Calculated properties

formula; space group; functional; result
LaAg2Al; Pnma; r2SCAN; "mean Bader charge (La) 1.44 e; mean Bader charge (Ag) -1.01 e; mean Bader charge (Al) 0.58 e"
Na4CdZnSi4O12; C2; r2SCAN; "mean Bader charge (Na) 0.89 e; mean Bader charge (Cd) 1.28 e; mean Bader charge (Zn) 1.33 e; mean Bader charge (Si) 3.32 e; mean Bader charge (O) -1.62 e"
Cs2GdYS4; P-3m1; r²SCAN+rVV10; "mean Bader charge (Cs) 0.78 e; mean Bader charge (Gd) 1.94 e; mean Bader charge (Y) 2.05 e; mean Bader charge (S) -1.39 e"
K3Zn4F12; Im-3m; r2SCAN; "mean Bader charge (K) 0.90 e; mean Bader charge (Zn) 1.60 e; mean Bader charge (F) -0.76 e"
HfZrNi4In2; P-6m2; r2SCAN; "mean Bader charge (Hf) 1.63 e; mean Bader charge (Zr) 1.60 e; mean Bader charge (Ni) -0.84 e; mean Bader charge (In) 0.08 e"
Hf2CoAl3; P6_3/mmc; r2SCAN; "mean Bader charge (Hf) 1.08 e; mean Bader charge (Co) -2.33 e; mean Bader charge (Al) 0.06 e"
Sm3WO6(BO3); P63; r2SCAN; "mean Bader charge (Sm) 2.27 e; mean Bader charge (W) 3.11 e; mean Bader charge (B) 2.40 e; mean Bader charge (O) -1.37 e"
Ta6W; R-3; r2SCAN; "mean Bader charge (Ta) 0.12 e; mean Bader charge (W) -0.74 e"
C6O2F4; P2_1/c; r²SCAN+rVV10; "mean Bader charge (C) 0.81 e; mean Bader charge (O) -1.12 e; mean Bader charge (F) -0.65 e"
C7H5FO3; P2_1/c; r²SCAN+rVV10; "mean Bader charge (C) 0.40 e; mean Bader charge (H) 0.31 e; mean Bader charge (O) -1.22 e; mean Bader charge (F) -0.69 e"
Ti4GeC2As; P-6m2; r2SCAN; "mean Bader charge (Ti) 1.57 e; mean Bader charge (Ge) -1.03 e; mean Bader charge (C) -2.03 e; mean Bader charge (As) -1.17 e"
CaMgIr; P-62m; r2SCAN; "mean Bader charge (Ca) 1.31 e; mean Bader charge (Mg) 1.46 e; mean Bader charge (Ir) -2.77 e"
V2ZnAl; P4/mmm; r2SCAN; "mean Bader charge (V) 0.44 e; mean Bader charge (Zn) -1.08 e; mean Bader charge (Al) 0.21 e"
NbRh3; P63/mmc; r2SCAN; "mean Bader charge (Nb) 1.48 e; mean Bader charge (Rh) -0.49 e"
PbSn2I6; R-3m; r²SCAN+rVV10; "mean Bader charge (Pb) 0.99 e; mean Bader charge (Sn) 0.97 e; mean Bader charge (I) -0.49 e"
Ca2ZnGa6; C2/m; r2SCAN; "mean Bader charge (Ca) 1.34 e; mean Bader charge (Zn) -0.16 e; mean Bader charge (Ga) -0.42 e"
La2CuMnSe5; Cmc2_1; r2SCAN; "mean Bader charge (La) 1.84 e; mean Bader charge (Cu) 0.44 e; mean Bader charge (Mn) 1.18 e; mean Bader charge (Se) -1.06 e"
Na2Ni3O5; P-1; r²SCAN+U; "mean Bader charge (Na) 0.86 e; mean Bader charge (Ni) 1.36 e; mean Bader charge (O) -1.16 e"
Y3Rh3Ga8; Immm; r2SCAN; "mean Bader charge (Y) 1.69 e; mean Bader charge (Rh) -1.00 e; mean Bader charge (Ga) -0.26 e"
Ca2PtZn2; C2/c; r2SCAN; "mean Bader charge (Ca) 1.36 e; mean Bader charge (Pt) -1.89 e; mean Bader charge (Zn) -0.41 e"
Co2Pd9Au; P4/mmm; r2SCAN; "mean Bader charge (Co) 0.61 e; mean Bader charge (Pd) -0.12 e; mean Bader charge (Au) -0.18 e"
MnAlGe; Amm2; r2SCAN; "mean Bader charge (Mn) -0.47 e; mean Bader charge (Al) 1.28 e; mean Bader charge (Ge) -0.80 e"
Zn2GaTaN4; Pmn2_1; r2SCAN; "mean Bader charge (Zn) 1.13 e; mean Bader charge (Ga) 1.67 e; mean Bader charge (Ta) 2.51 e; mean Bader charge (N) -1.61 e"
Sr2Rh4SnGe3; P-4m2; r2SCAN; "mean Bader charge (Sr) 1.40 e; mean Bader charge (Rh) -0.80 e; mean Bader charge (Sn) 0.41 e; mean Bader charge (Ge) 0.00 e"